H-terminated Si(100)-(2×1), one H per surface dimer atom, inhibitor layer of butanal (bound by butanal + H* → C4H9O*), supercell area 1.18 nm², surface density 0.8 molecules per nm² | r2SCAN+rVV10 (remark: this layer may not form) | slab E_HOMO (vacuum level = 0) -5.07 eV | lowest unoccupied level of the slab relative to vacuum -3.43 eV
(0001) face of beta-Si3N4 carrying 6.0 NH2 and 6.0 NH groups per square nanometer, etch step (*N)2(*NH)SiF + NH3(g) → (*N)2SiF(NH2)···*NH2 (NH3 adding across the Si-N back bond (to *NH)), computational cell spanning 1.50 nm² in the surface plane | r2SCAN+rVV10 | energy of the highest occupied state of the initial slab, referenced to vacuum -4.42 eV | vacuum-aligned LUMO level of the starting slab -0.56 eV | change in outward dipole moment per cell from the initial surface to the transition state 0.17 e Å
amorphous SiO2 with 4.1 OH per nm², reaction O-H* + SiH2(NHtBu)2 → O-SiH(NHtBu)2* + H2 (first ligand exchange), 1.45 nm² cell | r2SCAN+rVV10 (remark: one patch of a glass that a learned potential made) | vacuum-aligned highest occupied eigenvalue of the slab in the final state without any gas-phase product -5.99 eV | E_LUMO − E_vac of the slab after reaction, with any gaseous byproduct removed -1.63 eV | Δμ_⊥ per cell after the step vs. the surface before it (positive outward, any gas product removed) 0.22 e Å
hydroxylated monoclinic HfO2(001), with 7.6 bridging OH per nm², after adsorbing 5.7 HF per nm², 1.05 nm² cell | HSE06//r2SCAN+rVV10 (remark: a rebuilt layer, which a real surface needn't reach) | vacuum-referenced valence-band maximum (VBM) of the slab -7.56 eV | LUMO energy of the slab with respect to the vacuum level -1.70 eV
originally adsorbate-free (101) facet of anatase TiO2 after an uptake of 2.6 HCl per nm², simulation cell with a 1.16 nm² cross-section parallel to the surface | r2SCAN+rVV10 | vacuum-referenced valence-band maximum (VBM) of the slab -7.92 eV | LUMO energy of the slab with respect to the vacuum level -5.55 eV